DFT results

## bare (111)-oriented iridium surface, I atom (bonded to H, and to Ir of the surface) of intact adsorbed HI, adsorbed at an areal density of 0.98/nm²
r2SCAN on r2SCAN+rVV10 geometries results
remark: at best metastable, as a reacted form is lower
ground-state QTAIM charge of I: 0.28 e
Bader charge of I with the core hole (hole charge included): 0.40 e
core-hole-induced increase in the adsorbate's Bader electron count (overestimates CT): 0.77

## bare α-Al2O3(0001), I atom (bonded to Ti) of intact adsorbed TiI4, coverage 0.73 per nm²
r2SCAN on r2SCAN+rVV10 geometries results
remark: partly dissociated, with a bond stretched by over 18%; at best metastable, as a reacted form is lower; less sure, as electrons probably drifted into a level that the hole pulls down
Bader charge of I with the core hole (hole charge included): 0.09 e
core-hole-induced increase in the adsorbate's Bader electron count (overestimates CT): 0.25

## bare (010) surface of NiSi (space group Pnma, b < a and b < c), I atom (bonded to Si) of intact adsorbed SiI4, adsorbed at an areal density of 0.89/nm²
r2SCAN on r2SCAN+rVV10 geometries results
remark: the thin slab distorts; the surface is metastable, as it has a lower form; partly dissociated, with a bond stretched by over 18%; at best metastable, as a reacted form is lower; a charge-transfer final state, so the main line may lie higher
Bader charge of I with the core hole (hole charge included): 0.03 e
core-hole-induced increase in the adsorbate's Bader electron count (overestimates CT): 0.81

## bare Si(100) in the p(2×2) buckled-dimer reconstruction, I atom (bonded to Ti, and to Si of the surface; one of 3 alike) of intact adsorbed TiI4, adsorbed at an areal density of 0.85/nm²
r2SCAN on r2SCAN+rVV10 geometries results
remark: at best metastable, as a reacted form is lower
ground-state QTAIM charge of I: -0.46 e
range (max − min) of I 3d5/2 shifts over like atoms in the initial-state approximation: 0.40 eV

## bare, unpassivated (1̄11) surface of the monoclinic polymorph of ZrO₂, I atom (bonded to Hf, and to Zr of the surface; I-Hf 2.95 Å, I-surface Zr 3.06 Å) of intact adsorbed HfI4, adsorbed at an areal density of 0.75/nm²
r2SCAN on r2SCAN+rVV10 geometries results
ground-state QTAIM charge of I: -0.58 e
Bader charge of I with the core hole (hole charge included): 0.06 e
core-hole-induced increase in the adsorbate's Bader electron count (overestimates CT): 0.21

## bare (0001)-oriented cobalt surface, I atom (bonded to 3 Co of the surface; one of 4 alike) of reacted SiI4 (split into Si (on Co) and 4 × I (on Co)), adsorbed at an areal density of 1.19/nm²
r2SCAN on r2SCAN+rVV10 geometries results
remark: other products may be lower
ground-state QTAIM charge of I: -0.31 e
Bader charge of I with the core hole (hole charge included): 0.03 e
core-hole-induced increase in the adsorbate's Bader electron count (overestimates CT): 0.78
range (max − min) of I 3d5/2 shifts over like atoms in the initial-state approximation: 0.23 eV